Computed values

[r2SCAN+rVV10] rhombohedral Cu2TiCl6 [R-3]: net spin moment = 0.00 μB/atom
[optB86b-vdW] orthorhombic LaTe2S [Cmcm]: net spin moment = 0.00 μB/atom
[HSE06] cubic KCuZnF6 [F-43m]: net spin moment = 0.00 μB/atom
[PBEsol] hexagonal CaRu2 [P63/mmc]: net spin moment = 0.00 μB/atom
[r2SCAN] cubic SrMgSn [F-43m]: net spin moment = 0.00 μB/atom
[PBE] monoclinic GaCrS3 [C2/m]: net spin moment = 0.00 μB/atom
[r2SCAN] CoBeB [I4mm] (remark: the magnetic order is undecided): net spin moment = 0.06 μB/atom
[r2SCAN+D4] monoclinic AuXeF5 [Cm]: net spin moment = 0.00 μB/atom
[r2SCAN] trigonal Th2UO6 [P-3m1]: net spin moment = 0.22 μB/atom
[r2SCAN+U] monoclinic Ca5Mn3As2F10 [Cm] (remark: the magnetic order is undecided): net spin moment = 0.25 μB/atom
[PBE] hexagonal CeIr2B [P6222]: net spin moment = 0.00 μB/atom
[HSE06+D3] trigonal AlOF [P-3]: net spin moment = 0.00 μB/atom